Computed values

With Boltzmann equation in PET-MAD, on a structure that the potential relaxed and DFT didn't, we obtain for Rb3CuO2 (rubidium copper oxide) [P4_12_12] (temperature: 300) a mean frequency-normalised phonon linewidth at room temperature from MLIP-based Boltzmann transport of 19.70 %.